Al4 N3 P1 (space group No. 8) | MACE-MPA-0 (machine-learned potential) | lowest zone-centre optic mode frequency (negative when imaginary) 153.8 cm-1
ordered K0.2Na0.8I (space group No. 71) | r2SCAN | hole eff. mass (directional harmonic avg.) 0.906 m_e
nickel silver antimonide (Ni2AgSb) (space group No. 123) | PET-OMat-S (machine-learned potential) | G_VRH 31.43 GPa | E_Hill 86.96 GPa | elastic constant C11 186.5 GPa | elastic constant C12 69.55 GPa | elastic constant C13 114.8 GPa | elastic constant C33 144.8 GPa
C14H16Cu2N8S4 (space group P-1), at 2 GPa | HLE16 | largest local magnetic moment (spin contribution) 0.329 Bohr magnetons